Simulation summary

| Compound | Symmetry | Functional | Result | expt. |
|---|---|---|---|---|
| potassium niobium oxide KNbO2 | P63/mmc, #194 | r2SCAN+rVV10 | D_calc 5.45 g cm⁻³; ΔE vs. competing phases -8 meV per atom; cohesive energy 5.73 eV atom⁻¹ | - |
| bismuth indium telluride Bi3InTe4 | Pm, #6 | r2SCAN+rVV10 | D_calc 7.67 g cm⁻³; ΔE vs. competing phases 29 meV per atom; cohesive energy 2.79 eV atom⁻¹; total DOS at the Fermi energy 0.15 per eV per atom | - |
| mercury vanadium oxide HgV2O6 | Pbcn, #60 | r2SCAN+U | D_calc 6.46 g cm⁻³; ΔE vs. competing phases 28 meV per atom | - |
| protactinium tin germanide PaSn2Ge | P4/mmm, #123 | r²SCAN | D_calc 9.76 g cm⁻³; ΔE vs. competing phases 25 meV per atom; cohesive energy 4.49 eV atom⁻¹; total DOS at the Fermi energy 0.78 per eV per atom | - |
| Cd1 Si1 Te4 Tl2 | I-42m, #121 | r²SCAN | D_calc 6.72 g cm⁻³; cohesive energy 2.74 eV atom⁻¹ | density 7.075 g/cm³ (tetragonal, X-ray density) |
| Cd1 Cs2 Ge1 Te4 | C2/c, #15 | r2SCAN+rVV10 | D_calc 4.82 g cm⁻³; ΔE vs. competing phases 13 meV per atom; cohesive energy 2.86 eV atom⁻¹ | - |
| zinc molybdenum nitride ZnMoN2 | P63/mmc, #194 | r²SCAN | D_calc 8.05 g cm⁻³; cohesive energy 4.59 eV atom⁻¹ | - |
| Al1 Ga1 In2 Si1 Te4 | P-3m1, #164 | r2SCAN+rVV10 | D_calc 5.07 g cm⁻³; ΔE vs. competing phases 31 meV per atom; cohesive energy 3.35 eV atom⁻¹ | - |